Simulation summary

transition-state theory on optB88-vdW//r²SCAN+rVV10 run on Cu(111) (clean surface), bis(cyclopentadienyl)dimethylhafnium adsorbed on a full inhibitor layer of butanethiol (bound by BuSH → C4H9S* + ½ H2; 6.1 per nm²), lateral cell area 1.48 nm², under 10 Pa of gas (remark: not checked against measurements; with estimated vibrations) finished: log10 of the equilibrium site occupancy (fraction of sites) by the intact molecule at 250 °C, neglecting reactions = -8.7
transition-state theory on rev-vdW-DF2//r²SCAN+rVV10 run on W(110) (clean surface), HfCl4 adsorbed on a full inhibitor layer of benzenethiol (bound by PhSH → C6H5S* + ½ H2; 2.0 per nm²), less one molecule per cell,, lateral cell area 1.48 nm², under 10 Pa of gas (remark: not checked against measurements; with estimated vibrations) finished: log10 of the equilibrium site occupancy (fraction of sites) by the intact molecule at 250 °C, neglecting reactions = 0.0
transition-state theory on HSE06-D3(BJ)//r²SCAN+rVV10 run on bare amorphous HfO2, tricarbonyl(2,3-dimethylbutadiene)ruthenium adsorbed, 1.19 nm² cell, gas at 10 Pa (remark: not checked against measurements; one patch of a glass that a learned potential made) finished: log10 of the equilibrium site occupancy (fraction of sites) by the intact molecule at 250 °C, neglecting reactions = -2.5
transition-state theory on r²SCAN+rVV10 run on amorphous Si3N4 with 4.3 NH2 and 4.3 NH per nm², carrying the product of N-H* + Ru(EtCp)(NC4H4) → N-Ru(EtCp)* + pyrrole, H2 adsorbed, lateral cell area 1.16 nm², under 10 Pa of gas (remark: not checked against measurements; one patch of a glass that a learned potential made; the precursor's own reaction is doubtful; the slab has a lower form) finished: log10 of the equilibrium site occupancy (fraction of sites) by the intact molecule at 250 °C, neglecting reactions = -7.7
transition-state theory on optB88-vdW//r²SCAN+rVV10 run on Pt(111) (clean surface), MoCl5 adsorbed on a full inhibitor layer of butylphosphonic acid (bound by BuPO3H2 → PC4H10O3* + ½ H2; 4.8 per nm²), lateral cell area 1.67 nm², under 10 Pa of gas (remark: not checked against measurements; with estimated vibrations) finished: log10 of the equilibrium site occupancy (fraction of sites) by the intact molecule at 400 °C, neglecting reactions = -6.8
transition-state theory on optB88-vdW//r²SCAN+rVV10 run on TiC (100), bare, (cyclopentadienyl)tris(dimethylamido)hafnium adsorbed, lateral cell area 1.21 nm², under 10 Pa of gas (remark: not checked against measurements) finished: log10 of the equilibrium site occupancy (fraction of sites) by the intact molecule at 250 °C, neglecting reactions = -4.9
transition-state theory on HSE06-D3(BJ)//r²SCAN+rVV10 run on Si0.5Ge0.5(100)(2×1) at 1 ML Cl coverage (one Cl on each dimer atom), SiH3Cl adsorbed, lateral cell area 1.22 nm², under 10 Pa of gas (remark: not checked against measurements; one random arrangement of the alloy) finished: log10 of the equilibrium site occupancy (fraction of sites) by the intact molecule at 250 °C, neglecting reactions = -8.8
transition-state theory on rev-vdW-DF2//r²SCAN+rVV10 run on amorphous WO3 with 4.1 OH per nm² (a model of tungsten's native oxide), carrying the product of O-H* + Ru(EtCp)(NC4H4) → O-Ru(EtCp)* + pyrrole, H2 adsorbed, lateral cell area 1.46 nm², under 10 Pa of gas (remark: not checked against measurements; includes a rearrangement of the surface; one patch of a glass that a learned potential made; the reference surface relaxed to a lower form) finished: log10 of the equilibrium site occupancy (fraction of sites) by the intact molecule at 250 °C, neglecting reactions = -7.0
transition-state theory on rev-vdW-DF2//r²SCAN+rVV10 run on TiN (100), bare, MoCl5 adsorbed on a full inhibitor layer of phenol (bound by phenol → C6H5O* + ½ H2; 5.6 per nm²), less one molecule per cell,, lateral cell area 1.78 nm², under 10 Pa of gas (remark: not checked against measurements; each molecule is taken to wait as the bound ion; its electronic state is in doubt; the adsorbed precursor has a lower state, perhaps behind a barrier; the adsorbed precursor is ionized, so this holds only at about one per cell; with estimated vibrations) finished: log10 of the equilibrium site occupancy (fraction of sites) by the intact molecule at 400 °C, neglecting reactions = -1.5
transition-state theory on r²SCAN+rVV10 run on amorphous SiO2 with 4.1 OH per nm², carrying the product of O-H* + CoCp2 → O-Co(C5H5)* + CpH, H2 adsorbed, 1.45 nm² cell, gas at 10 Pa (remark: not checked against measurements; one patch of a glass that a learned potential made; the precursor's own reaction is doubtful; the slab has a lower form) finished: log10 of the equilibrium site occupancy (fraction of sites) by the intact molecule at 250 °C, neglecting reactions = -6.7
transition-state theory on rev-vdW-DF2//r²SCAN+rVV10 run on amorphous MoO3 with 4.1 OH per nm² (a model of molybdenum's native oxide), tricarbonyl(trimethylenemethane)ruthenium adsorbed on a full inhibitor layer of bis(dimethylamino)dimethylsilane (bound by SiMe2(NMe2)2 + H* → SiC4H12N* + C2H7N; 2.0 per nm²), less one molecule per cell,, 1.46 nm² cell, gas at 10 Pa (remark: not checked against measurements; one patch of a glass that a learned potential made; the reference layer relaxed to a lower form; with estimated vibrations) finished: log10 of the equilibrium site occupancy (fraction of sites) by the intact molecule at 250 °C, neglecting reactions = -7.0
transition-state theory on optB88-vdW//r²SCAN+rVV10 run on bare WC(0001), ending in W, bis(ethylcyclopentadienyl)ruthenium adsorbed on a full inhibitor layer of (dimethylamino)trimethylsilane (bound by SiMe3(NMe2) → SiC4H12N* + CH3*; 1.1 per nm²), 0.88 nm² cell, gas at 10 Pa (remark: not checked against measurements; crowded by its periodic images; with estimated vibrations) finished: log10 of the equilibrium site occupancy (fraction of sites) by the intact molecule at 250 °C, neglecting reactions = -3.8
transition-state theory on r²SCAN+rVV10 run on Ir(111) (clean surface), MoO2Cl2 adsorbed on a full inhibitor layer of aniline (bound by aniline → aniline*; 1.3 per nm²), less one molecule per cell,, lateral cell area 1.59 nm², under 10 Pa of gas (remark: not checked against measurements; a better pose may have been missed; with estimated vibrations) finished: log10 of the equilibrium site occupancy (fraction of sites) by the intact molecule at 400 °C, neglecting reactions = 0.0
transition-state theory on r²SCAN+rVV10 run on Mo(110) (clean surface), MoO2Cl2 adsorbed on a full inhibitor layer of phenylphosphonic acid (bound by PhPO3H2 → PC6H6O3* + ½ H2; 2.0 per nm²), lateral cell area 1.54 nm², under 10 Pa of gas (remark: not checked against measurements; with estimated vibrations) finished: log10 of the equilibrium site occupancy (fraction of sites) by the intact molecule at 400 °C, neglecting reactions = 0.0
transition-state theory on ωB97M-V//r²SCAN+rVV10 run on amorphous Al2O3 with 7.2 F per nm², tetrakis(dimethylamido)hafnium adsorbed on a full inhibitor layer of aniline (bound by aniline → aniline*; 0.9 per nm²), 1.11 nm² cell, gas at 10 Pa (remark: not checked against measurements; one patch of a glass that a learned potential made; the slab has a lower form; with estimated vibrations) finished: log10 of the equilibrium site occupancy (fraction of sites) by the intact molecule at 250 °C, neglecting reactions = -0.7
transition-state theory on HSE06-D3(BJ)//r²SCAN+rVV10 run on hexagonal-phase La2O3(0001) hydroxylated to 10.0 OH groups/nm², HfCl4 adsorbed on a full inhibitor layer of aniline (bound by aniline + OH* → C6H6N* + H2O; 3.3 per nm²), less one molecule per cell,, lateral cell area 1.20 nm², under 10 Pa of gas (remark: not checked against measurements; the slab has a lower form; the surface has many forms, and lower ones may exist; with estimated vibrations) finished: log10 of the equilibrium site occupancy (fraction of sites) by the intact molecule at 250 °C, neglecting reactions = 0.0
transition-state theory on ωB97M-V//r²SCAN+rVV10 run on Si(100)(2×1) saturated with one OH/H pair per dimer (all OH on one side of the row), HfCl4 adsorbed on a full inhibitor layer of (dimethylamino)trimethylsilane (bound by SiMe3(NMe2) + H* → SiC3H9* + C2H7N; 3.4 per nm²), less one molecule per cell,, lateral cell area 1.18 nm², under 10 Pa of gas (remark: not checked against measurements; with estimated vibrations) finished: log10 of the equilibrium site occupancy (fraction of sites) by the intact molecule at 250 °C, neglecting reactions = -2.5
transition-state theory on optB88-vdW//r²SCAN+rVV10 run on H/4H-SiC(0001) (one H on every first-layer Si), methoxo(methyl)bis(methylcyclopentadienyl)hafnium adsorbed, lateral cell area 0.98 nm², under 10 Pa of gas (remark: not checked against measurements; on the hexagonally stacked one of this polytype's two terraces) finished: log10 of the equilibrium site occupancy (fraction of sites) by the intact molecule at 250 °C, neglecting reactions = -6.7
transition-state theory on optB88-vdW//r²SCAN+rVV10 run on amorphous Ta2O5 with 4.7 OH per nm², carrying the product of Ru(PhEt)(Et-chd) → RuC8H12* + C8H10* (and then C8H10 leaves to the gas), H2 adsorbed, lateral cell area 1.27 nm², under 10 Pa of gas (remark: not checked against measurements; includes a rearrangement of the surface; one patch of a glass that a learned potential made; the precursor's own reaction is doubtful; the slab has a lower form) finished: log10 of the equilibrium site occupancy (fraction of sites) by the intact molecule at 250 °C, neglecting reactions = -9.7
transition-state theory on rev-vdW-DF2//r²SCAN+rVV10 run on bare Ru(0001), dimethylbis(methylcyclopentadienyl)hafnium adsorbed on a full inhibitor layer of aniline (bound by aniline → C6H6N* + ½ H2; 1.9 per nm²), less one molecule per cell,, 1.57 nm² cell, gas at 10 Pa (remark: not checked against measurements; with estimated vibrations) finished: log10 of the equilibrium site occupancy (fraction of sites) by the intact molecule at 250 °C, neglecting reactions = 0.0
transition-state theory on ωB97M-V//r²SCAN+rVV10 run on Ge(100)-(2×1), with one H on each dimer atom, Mo(CO)6 adsorbed, 1.28 nm² cell, gas at 10 Pa (remark: not checked against measurements) finished: log10 of the equilibrium site occupancy (fraction of sites) by the intact molecule at 250 °C, neglecting reactions = -8.4
transition-state theory on r²SCAN+rVV10 run on bare NiSi(010), in the setting Pnma, whose b is the shortest axis, bis(ethylcyclopentadienyl)ruthenium adsorbed, 1.13 nm² cell, gas at 10 Pa (remark: not checked against measurements; crowded by its periodic images; the adsorbed molecule has a nearly broken bond; the slab has a lower form) finished: log10 of the equilibrium site occupancy (fraction of sites) by the intact molecule at 250 °C, neglecting reactions = 0.0